Simulation summary

The (101) surface of Pd2Al (space group I4/mmm) (14.1 Å film) was studied in DFT-LDA (remark: doubtful), where its density of states within about 0.2 eV of the Fermi energy equals 0.371 states/eV per atom.

the alpha-Sr2VO4(100) surface (film thickness 7.6 Å) was studied in HSE12s (remark: doubtful), where its electron affinity (EA) equals 2.3 eV.

TiNbSi4 (space group No. 12) was studied in DFT (r2SCAN), where its lattice parameter a equals 13.82 angstrom, its b-axis length equals 3.529 angstrom, its lattice parameter c equals 7.172 angstrom and its conventional-cell β equals 90.07 degrees.

Within DFT (r2SCAN), the SrCaAuAl(110) surface (space group No. 38) (film thickness 7.8 Å) is found to have a calculated VBM–CBM gap of 0.0 eV.

ScNi8P2 (space group No. 12) was studied in MACE-MPA-0 (machine-learned potential), where its Voigt–Reuss–Hill shear modulus equals 69.22 GPa, its VRH Young's modulus equals 183.7 GPa, its Hill-averaged Poisson ratio equals 0.327, its vL (polycrystal) equals 6.062 km s⁻¹, its aggregate shear-wave velocity VS equals 3.076 km s⁻¹ and its elastic-constant Debye temperature TD equals 449.7 K.

A Fe substitutional on Co (FeCo) in CoNi3Al4 (space group No. 123) (1 of 8 replaced) was studied in r2SCAN+rVV10, where its density of states within about 0.4 eV of the Fermi energy equals 0.386 states/eV per atom, its DOS spin polarization near EF equals 0.30 %, its net spin magnetization integrated over the cell equals 9.566 Bohr magnetons and its largest local magnetic moment (spin contribution) equals 1.171 Bohr magnetons.

Within DFT (r2SCAN), a neutral Li vacancy in K2LiSb (space group Cmcm) (32-atom cell, from the pure elements) (remark: doubtful) is found to have an E_form of 1.6 eV.

Within PBEsol+DMFT, CrIr4Rh2Pd (space group No. 115) is found to have a largest screened d-shell local moment in the paramagnetic phase of 0.724 Bohr magnetons, a largest unscreened (instantaneous) d-shell local moment of 2.201 Bohr magnetons and a quasiparticle mass enhancement of 1.237.

Within hybrid DFT (HSE06), the (100) surface of SrCa2Zn2 (space group I4/mmm) (7.4 Å film) is found to have a calculated VBM–CBM gap of 0.0 eV.

ZnGa6SnN8 (space group No. 6) was studied in hybrid DFT (HSE06), where its calculated widest gap in the density of states around EF equals 2.019 eV and its calculated energy separation between the highest filled and lowest empty states equals 2.019 eV.

Within DFT (PBEsol), a neutral vacancy on the Al sublattice (VAl) (site 1 of 2) in Sc2Al3N5 (space group No. 44) (50-site supercell) is found to have a net spin magnetization integrated over the cell of 3 Bohr magnetons and a largest local magnetic moment (spin contribution) of 0.505 Bohr magnetons.

Within hybrid DFT (HSE06), Se substituting for As (next to 2 Al and 2 Ga) in Ga5Al3As2Sb6 (space group Pm) (1 in 4) (remark: doubtful) is found to have a substitution energy of 0.3 eV.

the TiTa2NbMo4(11-20) surface (space group No. 166) (film thickness 6.8 Å) was studied in r2SCAN+SOC, where its WF equals 4.7 eV.

Within DFT (PBEsol), a Cr substitutional on Hf (CrHf) in hexagonal hafnium diboride (25% Cr doping) is found to have a density of states within about 0.4 eV of the Fermi energy of 0.327 states/eV per atom.

Within r2SCAN+SOC, the (100) surface of AgBiSTe (space group P4/nmm) (9.4 Å film) is found to have a calculated smallest valence-to-conduction band gap at the same k-point of 0.484 eV.

Within hybrid DFT (HSE06), the (11-20) surface of CdCN2 (cadmium cyanamide) (space group No. 166) (film thickness 8.8 Å) is found to have an ionization energy of 5.6 eV.

Within DFT (PBEsol), the BaZn2AlGe(100) surface (space group No. 107) (film thickness 8.9 Å) is found to have a density of states within about 0.2 eV of the Fermi energy of 0.470 states/eV per atom.

Within DFT (PBEsol), a Ge substitutional on Pt (GePt) in Pt2In3 (space group No. 164) (1 of 12 replaced) (remark: doubtful) is found to have a substitution energy of 2.4 eV.

A neutral P vacancy (site 3 of 5) in In5AlNP5 (space group Cm) (24-atom cell) was studied in mTASK, where its calculated energy separation between the highest filled and lowest empty states equals 0.000 eV.

Within r2SCAN+SOC, Sr2AuCu (space group No. 11) is found to have a calculated VBM–CBM gap of 0.0 eV.

Lu2SiGeO7 (space group Cm) was studied in DFT (r2SCAN), where its electron band mass equals 0.44 m_0.

the MgCdSTe(11-20) surface (space group No. 160) (film thickness 10.8 Å) was studied in AM05, where its ionization energy equals 5.2 eV.

NbPtAg4 (space group P2/m) was studied in hybrid DFT (HSE06), where its density of states within about 0.4 eV of the Fermi energy equals 0.510 states/eV per atom.

A Sb substitutional on Hg (SbHg) (site 3 of 3) in MgCd4Hg3S8 (space group No. 156) (1 of 9 replaced) was studied in AM05 (remark: doubtful: it includes the strain energy of another functional's geometry), where its substitution energy equals 1.6 eV.